[r²SCAN + spin-orbit coupling] 6H-zinc(II) sulfide, CB electrons: Seebeck coefficient at 600 K and a carrier concentration of 1e+18 cm⁻³ = -377 μV/K, Seebeck coefficient at 600 K and a carrier concentration of 1e+19 cm⁻³ = -192 μV/K, Seebeck coefficient at 600 K and a carrier concentration of 1e+20 cm⁻³ = -58 μV/K
[r²SCAN+rVV10] PdGeO4 (C2/m), at 300 K: median group speed of heat-carrying modes in the direction of poorest heat conduction = 1.6 km s⁻¹, median relaxation time of heat-carrying phonons along the lowest-κ direction = 55 ps
[r²SCAN+rVV10] Hg3SeS2 (Cmc21, No. 36) (remark: may be too low, without LO-TO splitting): maximum phonon frequency = 279 1/cm
[HSE06 + spin-orbit coupling] Mg6HfS8 (Fm-3m, No. 225), CB electrons: Seebeck coefficient at room temperature and a carrier concentration of 1e+18 cm⁻³ = -652 μV/K, Seebeck coefficient at room temperature and a carrier concentration of 1e+19 cm⁻³ = -454 μV/K, Seebeck coefficient at room temperature and a carrier concentration of 1e+20 cm⁻³ = -258 μV/K, Seebeck coefficient at room temperature and a carrier concentration of 1e+21 cm⁻³ = -79 μV/K
[HSE06 + spin-orbit coupling] BaSrHfSnO6 (F-43m, No. 216), CB electrons: maximum PF/τ at room temperature = 2.5 ×10¹⁰ W/(m K² s), maximum PF/τ at 600 K = 10 ×10¹⁰ W/(m K² s), maximum PF/τ at 900 K = 25 ×10¹⁰ W/(m K² s)
[HSE06 + spin-orbit coupling] CaGe4O9 (C2, No. 5), CB electrons: Seebeck coefficient at 900 K and a carrier concentration of 1e+18 cm⁻³ = -507 μV/K, Seebeck coefficient at 900 K and a carrier concentration of 1e+19 cm⁻³ = -311 μV/K, Seebeck coefficient at 900 K and a carrier concentration of 1e+20 cm⁻³ = -135 μV/K
[HSE06 + spin-orbit coupling] Cu2In2Te3S (C2), holes: maximum PF/τ at room temperature with a Seebeck coefficient of at least 100 μV/K in magnitude = 5.2 ×10¹⁰ W/(m K² s), maximum PF/τ at 600 K with a Seebeck coefficient of at least 100 μV/K in magnitude = 19 ×10¹⁰ W/(m K² s)
[r²SCAN and r²SCAN+rVV10] ordered AlSb0.25As0.75 (P-43m, No. 215) (remark: signs depend on the cell's orientation): r41^ion = -0.71 pm/V